Simulation summary

According to HSE06, Mg on Zr's site next to N on O's site in monoclinic ZrO2 (P21/c) (charge 0, spin 1/2, on the O site with 3 Zr at a mean 2.09 Å, about C1 symmetry, nucleus: O with 3 Zr at 2.03 to 2.14 Å, 2.67 Å from the atom with the most spin) has a p contribution to the site's PAW-sphere spin magnetisation of 0.027 electrons. According to HSE06, a scandium-for-yttrium substitution in C-type Y2O3 (charge +1, spin 1/2, on the Y site with 6 O at a mean 2.28 Å, about C1 symmetry, nucleus: O with 4 Y at 2.22 to 2.40 Å, 2.88 Å from the atom with the most spin) has a p contribution to the site's PAW-sphere spin magnetisation of 0.076 electrons. According to HSE06, F on O's site next to Sn on Hf's site in monoclinic HfO2 (P21/c) (charge 0, spin 1/2, on the O site with 3 Hf at a mean 2.08 Å, about C1 symmetry, nucleus: O with 2 Hf at 2.01 to 2.10 Å and 1 Sn at 2.05 Å, 2.05 Å from the atom with the most spin) (remark: this charge is never the stable one) has a p contribution to the site's PAW-sphere spin magnetisation of 0.056 electrons. According to HSE06, a hafnium-for-aluminum substitution neighboring a carbon-for-oxygen substitution in alpha-Al2O3 (charge 0, spin 1/2, about C1 symmetry, nucleus: O with 4 Al at 1.86 to 1.97 Å, 2.63 Å from the atom with the most spin) has a p contribution to the site's PAW-sphere spin magnetisation of 0.025 electrons. At the HSE06 level, Be on Ga's site next to In on Ga's site in β-Ga2O3 (C2/m) (charge +1, spin 1, on the Ga site with 4 O at a mean 1.84 Å and the Ga site with 6 O at a mean 2.00 Å, about C1 symmetry, nucleus: O with 1 Be at 1.73 Å and 2 Ga at 1.93 to 2.11 Å, 2.59 Å from the atom with the most spin) shows a p contribution to the site's PAW-sphere spin magnetisation of 0.607 electrons. According to HSE06, La on Hf's site next to a vacancy of O in HfZrO4 (Pc) (polar orthorhombic phase, Hf and Zr in alternate (001) planes, charge -2, spin 1/2, on the O site with 2 Hf and 1 Zr at a mean 2.11 Å, about C1 symmetry, nucleus: O with 2 Zr at 2.04 to 2.12 Å and 1 Hf at 2.07 Å, 6.22 Å from the atom with the most spin) has a p contribution to the site's PAW-sphere spin magnetisation of 0.009 electrons. According to HSE06, a titanium-for-magnesium substitution neighboring an aluminum-for-magnesium substitution in MgO (charge 0, spin 3/2, about C2v symmetry, nucleus: O with 1 Al at 1.91 Å, 4 Mg at 2.02 to 2.33 Å and 1 Ti at 2.23 Å, 2.23 Å from the atom with the most spin, mean of 2 alike) has a p contribution to the site's PAW-sphere spin magnetisation of 0.010 electrons. At the HSE06 level, interstitial copper neighboring a gallium-for-silicon substitution in low quartz (SiO2) (charge +1, spin 1/2, about C1 symmetry, nucleus: O with 1 Si at 1.64 Å, 1 Ga at 1.90 Å and 1 Cu at 1.97 Å, 1.97 Å from the atom with the most spin) shows a p contribution to the site's PAW-sphere spin magnetisation of 0.065 electrons. According to HSE06, a lithium-for-aluminum substitution in AlN (charge 0, spin 1, about Cs symmetry, nucleus: N with 3 Al at 1.83 to 1.86 Å and 1 Li at 1.90 Å, 3.32 Å from the atom with the most spin, mean of 2 alike) has a p contribution to the site's PAW-sphere spin magnetisation of 0.061 electrons. According to HSE06, a calcium-for-gallium substitution neighboring a boron-for-gallium substitution in GaN (charge 0, spin 1/2, about Cs symmetry, nucleus: N with 3 Ga at 1.96 Å, with the most spin) has a p contribution to the site's PAW-sphere spin magnetisation of 0.534 electrons. At the HSE06 level, a manganese-for-titanium substitution in anatase TiO2 (I41/amd, no. 141) (charge -2, spin 5/2, about D2d symmetry, nucleus: O with 2 Ti at 1.83 to 1.91 Å and 1 Mn at 2.05 Å, 2.05 Å from the atom with the most spin, mean of 4 alike) shows a p contribution to the site's PAW-sphere spin magnetisation of 0.004 electrons. According to HSE06, an yttrium-for-germanium substitution neighboring a fluorine-for-oxygen substitution in alpha-quartz GeO2 (P3121, no. 152) (charge -1, spin 1/2, about C1 symmetry, nucleus: O with 2 Ge at 1.74 to 1.77 Å, 3.41 Å from the atom with the most spin) (remark: this charge is never the stable one) has a p contribution to the site's PAW-sphere spin magnetisation of 0.003 electrons. According to HSE06, a silicon-for-boron substitution neighboring an oxygen-for-nitrogen substitution in cubic BN (charge +1, spin 1/2, about Cs symmetry, nucleus: N with 4 B at 1.51 to 1.57 Å, 1.51 Å from the atom with the most spin, mean of 2 alike) (remark: this charge is never the stable one) has a p contribution to the site's PAW-sphere spin magnetisation of 0.009 electrons. According to HSE06, interstitial iridium in β-Si3N4 (P63/m, no. 176) (charge -2, spin 1/2, about C3h symmetry, nucleus: N with 3 Si at 1.73 to 1.79 Å, 2.57 Å from the atom with the most spin, mean of 3 alike) (remark: this charge is never the stable one) has a p contribution to the site's PAW-sphere spin magnetisation of 0.046 electrons. At the HSE06 level, a sodium-for-zinc substitution neighboring a sodium-for-zinc substitution in ZnO (charge -1, spin 1/2, about Cs symmetry, nucleus: O with 2 Zn at 1.98 Å and 2 Na at 2.25 to 2.27 Å, with the most spin) shows a p contribution to the site's PAW-sphere spin magnetisation of 0.688 electrons.